low-cristobalite SiO2(101) (single-silanol coverage: 4.9 nm⁻²), band of the torsion of OH bonded to Si (2 modes per cell) at the reacting site before the step Zr-O-H* + HfCl4 → Zr-O-HfCl3* + HCl (earlier: ZrCl4 binds at O-H and loses Cl as HCl, then H2O replaces the grafted group's Cl with OH, releasing HCl (three times)), cell area 1.6 nm² by r²SCAN+rVV10 → relative contribution of the named vibration to the band 59 %
glassy Al3O3N, one triplet O2 molecule, at the bottleneck in one periodic cell, closest contact 1.93 Å between O of the gas and Al of the glass, opening centred 1.4 Å from the nearest atom of the undisturbed structure by r²SCAN+rVV10 (remark: not checked against measurements; a learned potential made the glass; bonds of the glass change; the search can miss sites where the gas takes an electron or reacts; for the intact gas, which may also react with the glass; the gas reacts beyond the saddle; the gas is partly an ion, which semilocal DFT favours; some of the gas's spin passes to the glass; a lower path may be missing) → overall permeation barrier along the optimal minimum-energy path (MEP) through the glass, referenced to the isolated gas species 4.80 eV, diffusion barrier (highest point on the lowest-barrier path through the glass, relative to the lowest-energy site) 3.51 eV, ZPE correction to the activation energy of permeation 0.06 eV
non-crystalline Ga2O3, O atom (bonded to 3 Ga; 2.88 Å from the defect) at an O vacancy (charge 0; the missing O was bonded to 3 Ga; nearest metals Ga at 1.7 Å, Ga at 1.7 Å, Ga at 2.1 Å, Ga at 3.1 Å and Ga at 3.2 Å) by r2SCAN (remark: not checked against measurements; a learned potential made the glass; with the core hole its sign may differ) → initial-state O 1s core-level binding energy shift relative to the O average in the defect-free film -0.06 eV, initial-state O 1s core-level binding energy shift relative to the same atom in the defect-free structure -0.09 eV
Sn diffusion in the Rh bulk by PBEsol (remark: the same calculation in r2SCAN missed its lab check) → Q = E_f + E_m (E_f = 0 if no defect must form) 3.75 eV
a single Cr adatom on bare InP(110) by r²SCAN+rVV10 → nearest-neighbor P distance at the saddle point of the minimum-barrier hop 2.48 Å, perpendicular height at the transition state for the most favourable hop, referenced to the clean surface's highest atom -0.09 Å, Bader partial charge at the lowest-barrier hop's transition state 0.75 e, Hirshfeld spin moment (absolute value) of the diffusing adatom at the top of the lowest hopping barrier 4.08 Bohr magnetons
amorphous mixed oxide of indium, gallium and zinc in the atomic proportions 3:1:1, O atom (bonded to 2 In, 1 Ga and 1 Zn; 3.57 Å from the defect) at interstitial H (charge -1; as a hydroxyl; nearest metals Zn at 2.6 Å, In at 2.9 Å, In at 2.9 Å, Ga at 3.0 Å and In at 3.1 Å) by LAK on r²SCAN geometries (remark: such values missed their lab check; a learned potential made the glass; it may ionize in a larger cell; metals trap two of the electrons, and in HSE06 such forms are almost never as stable as charge +1) → ¹⁷O NMR quadrupolar coupling parameter C_Q -2.23 MHz
diamond-cubic Ge in Fd-3m, Hg on Ge's site, at the measured lattice, charge -1, spin 1/2, about Cs symmetry, nucleus: Ge with 4 Ge at 2.44 to 2.45 Å, 3.94 Å from the atom with the most spin by HSE06 (remark: probably depends on the cell's size; sensitive to the k-mesh) → spin density integrated over the atom's Voronoi cell 0.025 electrons, s-projected spin magnetization within the atom's PAW sphere 0.002 electrons, l = 1 component of the spin population in the atom's PAW sphere 0.014 electrons, d-projected spin magnetization within the atom's PAW sphere 0.001 electrons
aqueous [VO(C6H5O7)(H2O)2]⁻, distorted octahedral, doublet, ligand bound by 1 alcohol O and 2 carboxyl O, protonated at carboxyl O; ligand, in any protonation state: citrate by ωB97M-V/SMD//B3LYP-D4 with no outer waters → Wiberg bond order from V to the ligand's alcohol O 0.57, min. Wiberg BO for V–O(carboxyl) 0.23, highest V–O(carboxyl) Wiberg bond order 0.45, WBI for the terminal V–oxo bond 1.98, vanadium–water Wiberg bond order (WBO) 0.27
CH2NHC on the Co/Si-terminated (110) surface of CoSi2 by rev-vdW-DF2 (remark: this method missed its lab check) → formation energy w.r.t. CH4(g) + NH3(g) + H2(g) 2.68 eV
ferroelectric orthorhombic hafnium dioxide, La_Hf-F_O complex, most stable geometry for each charge state by HSE06 (remark: not checked against measurements) → (0/-2) charge transition level above the VBM at -1.5% hydrostatic volume change 5.558 eV, (0/-2) charge transition level above the VBM at +1.5% hydrostatic volume change 5.505 eV, (0/-2) charge transition level above the VBM at -2% biaxial strain in the (001) plane 5.443 eV, (0/-2) charge transition level above the VBM at +2% biaxial strain in the (001) plane 5.594 eV, thermodynamic transition level ε(0/-2) relative to the valence band maximum, uniaxial stress along [100] giving -1% strain 5.511 eV, thermodynamic transition level ε(0/-2) relative to the valence band maximum, uniaxial stress along [100] giving +1% strain 5.546 eV
the second transition state in the aqueous cleavage of the Si-C bond of Si(OH)2F-CH2SiH3 (a cluster model of SiC or SiCO) by two HF, 3 further explicit waters, etchant at 1 mol/L, its parts already together, associative path; at this point: Si-F forms and 3 H transfers by B3LYP-D4/C-PCM → d(Si–C) for the bond to the leaving group 1.901 Å, magnitude of the imaginary vibrational frequency 209 cm⁻¹, interatomic distance r(Si-F) for the developing bond 2.165 Å, angle between the incoming and leaving groups at the reaction center 85 degrees
a regular Si-Si bond near the interface of SiO2 on relaxed Si0.5Ge0.5(001), 0.7 Å into the Si0.5Ge0.5 from interface 2, total charge +1, reaction: Si-H-Si → Si-Si + H on a nearby anion by r²SCAN + harmonic transition-state theory (remark: one path at one site in one model; only H's modes are counted; no tunnelling; not checked against measurements) → k_f,H/k_f,D at 125 °C 2.1, k_f,H/k_f,D at 400 °C 1.7
gaseous ZnCl2(NCMe), name: (acetonitrile)dichlorozinc by G0W0@ωB97X-D3(BJ)//ωB97X-D3(BJ) → BE of occupied level 1 (levels counted from the highest, degeneracies grouped) 10.6 eV
N on O's site near the interface of SiO2 on the polar faces of GaN, 1.3 Å into the amorphous SiO2 from interface 1, the Ga face, (0001), of GaN against SiO2, at a site bonded to 1 Ga + 1 Si by HISS (remark: one site in one model; includes a wider rearrangement of the stack; the same calculation in HSE06 missed its lab check) → Hubbard U of the defect level, U_eff, with q = +1 as the middle charge state 0.58 eV
La2O3(0001) (hexagonal, hydroxylated, 10.0 OH/nm²), surface O atom (bonded to H and 2 La, and to C of the adsorbate; 0.3 Å above the adsorbate-free surface's top heavy atom) beside intact adsorbed acetic acid, at a coverage of 0.83/nm² by PBEsol ΔSCF on r²SCAN+rVV10 geometries (remark: its lab check passed, but had no case like this; one of several forms of this termination; the surface is metastable, as it has a lower form; the substrate's O line converged slowly; at best metastable, as a reacted form is lower; a bond of the surface opens; a little less sure, as it converged slowly) → XPS chemical shift of O 1s from the substrate component 3.74 eV
Mo atom dissolved interstitially in amorphous GeS2, in the 0 charge state, mean over the most stable site of each cell by r2SCAN (remark: a learned potential made the glass; the guest binds to a flaw of the glass in some cells) → Bader charge on the Mo atom 1.43 e, net spin moment 0.0 Bohr magnetons
one Co atom adsorbed on θ-TaN(0001) with NH occupying every site of the next N layer by transition-state theory on rev-vdW-DF2 (remark: the same calculation in r2SCAN+rVV10 missed its lab check on barriers; an idealized termination) → single-path hopping rate in the most favourable direction at 25 °C 1.3e-05 s⁻¹, single-path hopping rate in the most favourable direction at 100 °C 0.049 s⁻¹, single-path hopping rate in the most favourable direction at 250 °C 620 s⁻¹, single-path hopping rate in the most favourable direction at 400 °C 120000 s⁻¹
F⁻-induced scission of the In–O bond of In(OH)2(H2O)-OSi(OH)3 (a model cluster for In silicate) in water, 3 additional explicit H₂O, etchant at 1 mol L⁻¹, path starting with binding of the new group at the metal center by ωB97M-V/SMD//B3LYP-D4 (remark: this method missed its lab check; includes the metal's uptake of water; the metal may hold too few waters; forms with a further bridge, which can be much lower, were left out) → Gibbs free energy of the reactant complex relative to the separated reactants at 25 °C -22.0 kJ/mol, Gibbs energy of activation Δ‡G for TS1 measured from the isolated reactants (formation of the In-F bond, 25 °C) -8.4 kJ/mol, relative Gibbs energy of TS2 (2 H transfers, 25 °C, separated reactants = 0) -2.8 kJ/mol, Gibbs free energy change from the isolated reactants to transition state 3 (indium–oxygen bond scission) at 25 °C -5.9 kJ/mol
wurtzite AlN in P63mc, Li on Al's site next to a vacancy of N, charge -2, spin 1/2, about Cs symmetry, nucleus: N with 4 Al at 1.88 to 1.92 Å, 1.92 Å from the atom with the most spin, mean of 2 alike by HSE06 → smallest-magnitude principal value of the ¹⁴N hyperfine tensor 14.8 MHz, principal component of A(¹⁴N) with the second-largest magnitude 15.0 MHz, largest-magnitude principal component of the nitrogen-14 hyperfine interaction 18.7 MHz, core spin-polarisation contribution to the ¹⁴N Fermi contact term -0.83 MHz
interstitial O in amorphous In-Ga-Zn-O with an In:Ga:Zn atomic ratio of 4:1:1, mean across sites by HISS + transition-state theory with r²SCAN prefactors (remark: a learned potential made the glass; not checked against measurements; it may sooner change its charge at most sites; a lower hop is often missed) → log10(rate/s⁻¹) of O-O bond migration to a new O pair, lowest barrier, q = 0, T = 100 °C -10.2, log10(rate/s⁻¹) of O-O bond migration to a new O pair, lowest barrier, q = 0, T = 250 °C -3.6, log10(rate/s⁻¹) of O-O bond migration to a new O pair, lowest barrier, q = 0, T = 400 °C 0.2
Hf0.5Zr0.5O2 in the tetragonal P42/nmc structure with Al replacing 6.25% of the cations and H replacing 3.12% of the anions, cell and ions relaxed to zero stress, single Hf15Zr15Al2O62H2 SQS cell by LDA (remark: not checked against measurements; the tetragonal cell is distorted, and is tetragonal only on average; the cell is held, and may deform if free) → tr(ε_∞)/3 5.29
initially clean NbN(100) with 10.3 nm⁻² N exchanged for O, removal of one surface atom as NO(g), 0.78 nm² surface cell by rev-vdW-DF2//r²SCAN+rVV10 (remark: not checked against measurements; a rebuilt layer, which a real surface needn't reach; an upper bound; r2SCAN+rVV10's magnetism here may be an artefact) → removal energy of the most easily removed site found, with surface species providing any ligands 9.43 eV
oxygen vacancy near the a-Al2O3/a-SiO2 interface, 0.9 Å into the amorphous SiO2 from interface 1, total charge 0, reaction: Si-Si + H2O → Si-OH + H-Si by r2SCAN (remark: one path at one site in one model; an end point may not be fully relaxed; the path dips below its end; the products have a lower arrangement; not checked against measurements) → relative energy of the final state (zero: separated neutral site and H2O gas molecule) 0.37 eV
polar orthorhombic (Pca21) HfO2 with La on 6.25% of the cation sites and Ta on 6.25% of the cation sites, (001) film at 0% biaxial strain, one quasi-random Hf28La2Ta2O64 cell, uniform polarization reversal with the polar and spacer layers swapping roles by r²SCAN+rVV10 (remark: this method missed its lab check; real films switch at far lower fields) → forward intrinsic coercive field (maximum-slope estimate from the switching path) 13.1 MV/cm, E_c,int from the path's maximum slope, backward direction 12.7 MV/cm
the reactant complex of the gas-phase protolysis HfI4 + HN(CH3)2 → Hf(N(CH3)2)I3 + HI, singlet by ωB97X-D3(BJ) → hydrogen–iodine distance for the bond that the reaction forms 3.24 Å, hydrogen-iodine bond order from Mayer analysis for the bond that the reaction forms 0.00
surface step AlH(CH3)2(ads) → AlH(CH3)(ads) + CH3(ads) on Al/Ir-terminated IrAl(110) with a preadsorbed CH2CHCH2 coverage of 2.9 nm⁻², surface cell area 1.02 nm² by rev-vdW-DF2 (remark: this method puts whole depositions too far uphill; a bond is so stretched that an adsorbate may be little more than its pieces) → reaction energy relative to isolated adsorbed species, without coadsorbate interactions -0.15 eV
amorphous mixed oxide of indium, gallium and zinc in the atomic proportions 2:1:2, Zn atom (bonded to 4 O at 1.90 to 2.10 Å), quenched, defect-free, sample ID 5 by r²SCAN with semicore states (remark: such values missed their lab check; a learned potential made the glass) → ⁶⁷Zn quadrupolar coupling constant C_Q 21.8 MHz
(111) surface of nickel carrying 1.2 I per nm² on the terrace, etch step *NiI + *I → NiI2(g) (the Ni is an adatom, and takes I from the terrace), 0.83 nm² surface cell by RPBE//r²SCAN+rVV10 (remark: not checked against measurements; the open-shell product is less sure) → reaction energy to the separated products 2.16 eV, E_des of the gaseous product 2.43 eV
amorphous Ga-Zn oxide (Ga:Zn = 2:1), Zn atom (bonded to 4 O at 1.96 to 2.16 Å), defect-free, quenched sample 4 by r²SCAN with semicore states (remark: such values missed their lab check; a learned potential made the glass; the sign means little, as η is near 1) → ⁶⁷Zn quadrupolar coupling constant C_Q 17.1 MHz
gaseous ZnMePh, name: methyl(phenyl)zinc by binary-encounter-Bethe (BEB) theory on G0W0 levels//ωB97X-D3(BJ) (remark: not checked against measurements) → total electron ionization cross section at 70 eV 20.4 Å², total electron ionization cross section at 100 eV 19.9 Å², total electron ionization cross section at 200 eV 16.2 Å², total electron ionization cross section at 500 eV 9.85 Å², total electron ionization cross section at 1000 eV 6.11 Å²
monoclinic zirconium oxide, Y_Zr-Ta_Zr complex, charge +1, spin 1/2, about C1 symmetry, nucleus: Zr with 7 O at 2.03 to 2.34 Å, 2.17 Å from the atom with the most spin by r²SCAN on HSE06 geometries (remark: the isotropic part lacks core polarization; in a test radical the isotropic part was over 25% off the all-electron value) → b(⁹¹Zr) (axial hf coupling, A∥ = a + 2b) 0.53 MHz
amorphous gallium zinc oxide with an atomic Ga:Zn ratio of 5:1, O atom (neighbours Ga at 1.82 Å (which has 4 O), Ga at 1.91 Å (5 O), Ga at 2.01 Å (6 O)), undefected host, quenched structure no. 7, broadening width 1 eV, energies corrected to reproduce the experimental peak in ZnO by r²SCAN with a full core hole (remark: such values missed their lab check; a learned potential made the glass) → O K-edge absorption onset at a cross section of 0.25 Mb 532.93 eV, center of gravity of the O K-edge absorption from 528 to 548 eV 539.04 eV, O K-edge XAS peak position (1st of 2 peaks) 534.6 eV, O K-edge absorption peak energy (2nd of 2 peaks) 538.9 eV